crystal, space group, case, theory, remark, result
gas-phase dissociative ionization e⁻ + MnCp(CO)2(PH3) → MnCp(CO)2⁺ + PH3 + 2 e⁻, -, -, B2GP-PLYP-D3(BJ)//ωB97X-D3(BJ), not checked against measurements; the double hybrid and the other functionals disagree; a ground state's spin is unsure, thermochemical threshold energy at 0 K 9.76 eV
wurtzite GaN with Mg on 6.25% of the cation sites and Mo on 2.08% of the cation sites, -, "stress-free, one quasi-random Ga44Mg3MoN48 cell, uniform polarization reversal through the layered hexagonal structure", r²SCAN+rVV10, this method missed its lab check; real films switch at far lower fields, intrinsic coercive field from the path's steepest slope (forward) 35.9 MV/cm; intrinsic coercive field from the path's steepest slope (backward) 37.1 MV/cm
monoclinic hafnium dioxide, No. 14, "calcium–zirconium complex (Ca_Hf–Zr_Hf), charge -1, spin 1/2, about C1 symmetry, nucleus: O with 2 Hf at 2.04 to 2.12 Å, 1 O at 2.13 Å and 1 Ca at 2.36 Å, with the most spin", r²SCAN on HSE06 geometries, this charge is never the stable one, quadrupole coupling eQVzz/h of ¹⁷O -9.76 MHz; net spin on the atom (in its Voronoi cell) 0.577 electrons
diamond (carbon), -, "substitutional chlorine, spin magnetic moments of 2 and 3 μB in charge states +1 and 0, respectively", HSE06, the spin is unsure; such values missed their lab check, "relaxation energy (charge +1, from the geometry of charge 0) 0.74 eV; Huang Rhys factor (charge +1, from the geometry of charge 0) 12; effective phonon energy (charge +1, along the +1/0 configuration coordinate) 63 meV; relaxation energy (charge 0, from the geometry of charge +1) 0.82 eV; Huang Rhys factor (charge 0, from the geometry of charge +1) 13; effective phonon energy (charge 0, along the +1/0 configuration coordinate) 65 meV"
amorphous indium zinc oxide with an atomic In:Zn ratio of 2:1, -, "In atom (with a share of the trapped electrons; neighbours O at 2.08, 2.26, 2.26, 2.35 and 2.49 Å; nearest metal In at 3.02 Å; 2.81 Å from the defect) at interstitial H (charge -1; as a hydroxyl; nearest metals In at 2.6 Å, In at 2.8 Å, In at 2.8 Å, In at 2.8 Å and In at 3.2 Å)", HSE06 on r²SCAN geometries, "such values missed their lab check, which had only other elements; a learned potential made the glass; it may ionize in a larger cell; metals trap two of the electrons, and in HSE06 such forms are almost never as stable as charge +1; includes a lasting rearrangement of the glass", quadrupole coupling C_Q of ¹¹⁵In -321 MHz; field-gradient asymmetry η 0.09
α-cristobalite SiO2(101) with 4.9 F per nm², -, "etch step (*O)2SiF2 + F(g) → (*O)SiF3 + *O• (F• breaking the Si-O back bond, from the Si side; once the site has reacted with 1 HF), 1.63 nm² cell", rev-vdW-DF2//r²SCAN+rVV10, r2SCAN+rVV10 missed its lab check on barriers; a barrierless path may exist; semilocal DFT tends to lower or remove radicals' barriers, activation barrier (from the adsorbed state) -0.01 eV; reverse barrier 0.45 eV; overall barrier (largest rise from any state to a later one) 0.00 eV
a Ge vacancy near the interface of GeO2 on Ge(001), -, "8.4 Å into the Ge from interface 2, at a site bonded to 4 Ge", HSE06, one site in one model; one charge is only metastable; not converged with the cell's size; this method missed its lab check, vertical level above valence band of Ge (charge +1 to 0) -0.20 eV; relaxation energy after the vertical transition (charge +1 to 0) 0.14 eV; mass-weighted displacement ΔQ between the charge states (+1/0) 4.5 amu^½ Å
GaAs(110) (clean surface), -, "C atom (bonded to O, and to Ga of the surface) of intact adsorbed CO, surface coverage 0.74 nm⁻²", r²SCAN ΔSCF on r²SCAN+rVV10 geometries, not checked against measurements, initial-state part of the C 1s shift (relative to C bonded to O in gaseous CO) 1.56 eV
Hf₂Si₂O₅N₂ glass, -, "reaction Si-O + HCl → Si-Cl + H-O of one molecule with one Si-O bond, at one 1.6 Å bond picked for a low transition state and for a low product, with the attacked Si bonded to 3 O and 1 N, and the leaving O to 1 Si and 1 Hf at an angle of 137° to the bond", transition-state theory on r²SCAN+rVV10, "not checked against measurements; a learned potential made the glass; includes the molecule's move from another atom, where it may react more easily; the attacked bond doesn't fully break; a higher saddle may lie on the way; no tunnelling or back reaction", "log10 of the prefactor in s⁻¹ (including the zero-point term, 25 °C) 13.0; log10 of the prefactor in s⁻¹ (including the zero-point term, 400 °C) 12.5; log10 of the prefactor in s⁻¹ (including the zero-point term, 900 °C) 12.3"
reaction Ru(CH3C(CH2)CC(CH2)CH3)(dmpd)* → Ru(dmpd)* + CH3C(CH2)CC(CH2)CH3* on Ru(10-11), -, "dmpd: 2,4-dimethylpentadienyl", r²SCAN+rVV10//rev-vdW-DF2, "this method puts whole depositions too far uphill; close to its periodic image, so may depend on the cell's size", reaction energy (each species adsorbed separately) -0.77 eV
aluminum nitride (AlN), -, "calcium–lithium complex (Ca_Al–Li_Al), charge 0, spin 1/2, about C1 symmetry, nucleus: N with 4 Al at 1.88 to 1.90 Å, 3.49 Å from the atom with the most spin", r²SCAN on HSE06 geometries, -, quadrupole coupling eQVzz/h of ¹⁴N 0.17 MHz; net spin on the atom (in its Voronoi cell) 0.031 electrons
the reaction MoOBr2* → MoOBr* + Br* on Si-terminated Mo5Si3(110), -, -, RPBE//rev-vdW-DF2, -, activation barrier from the adsorbed reactant 0.74 eV
zinc-blende InP, F-43m, "C on P's site next to Sn on In's site, in its lowest form at each charge", r2SCAN, -, lowest principal value of the elastic dipole (positive if it expands the crystal) (charge 0) -10.1 eV; middle principal value of the elastic dipole (positive if it expands the crystal) (charge 0) -9.5 eV; highest principal value of the elastic dipole (positive if it expands the crystal) (charge 0) -9.5 eV
interstitial O near the interface of amorphous Al2O3 on amorphous InGaZnO4, -, "3.0 Å into the amorphous InGaZnO4 from interface 2, bonded to 1 In + 1 O + 1 Zn at charge 0, bonded to 1 Al + 2 In + 1 Zn at charge -2, Fermi level at the VBM of amorphous InGaZnO4, against O2 molecules", r2SCAN, one site in one model; not converged with the cell's size; its depth differs with its charge; not checked against measurements, formation energy (charge -1) 1.62 eV
"Si(110), with one F on each top Si atom", -, "etch step (*Si)(*SiF)2SiF + F2(g) → (*SiF)2SiF2 + *SiF (F2 breaking the Si-Si back bond), 1.25 nm² cell", r²SCAN+rVV10, -, "change in the cell's outward dipole (after the step, with any gaseous product gone, from the surface before the step) -0.06 e Å"
H₂* on Al/Ru-terminated RuAl(110), -, -, RPBE//rev-vdW-DF2, the same calculation in rev-vdW-DF2 missed its lab check on binding energies, harmonic free energy of adsorption at 10 Pa (200 °C) 0.37 eV; harmonic free energy of adsorption at 10 Pa (300 °C) 0.57 eV; harmonic free energy of adsorption at 10 Pa (400 °C) 0.76 eV